DFT results

Formula & Symmetry & System & Theory & Remark & Density of states within about 0.2 eV of the Fermi level [states/eV per atom] & Spin polarisation near the Fermi level [%] \\
\hline
MnFeGe & Pmmn & (010) surface, 3.8 Å film & DFT (r2SCAN) & doubtful & 0.568 & -21.95 \\